compound & space group & system & theory & result \\
\hline
hexagonal HfSSe & P-6m2 & neutral point defect V$_{S}$, 24 atoms per supercell & rev-vdW-DF2 & mean density of states in a window of roughly ±0.4 eV centred on E$_{F}$ 0.208 states/eV per atom \\
indium aluminum nitride InAlN$_{2}$ & - & slab model of the (010) surface, ≈12-Å-thick layer with the outermost In substituted by Y, indices in the ordered crystal's lattice basis & r2SCAN & theoretical min. direct gap 1.172 eV \\
orthorhombic thallium tantalum sulfide TlTaS$_{3}$ & Pnma & - & PBE & E$_{form}$ -0.80 eV/atom \\
tetragonal AlScBiLaO$_{6}$ & I-4 & - & PBEsol & volume per atom 11.8 Å³/atom \\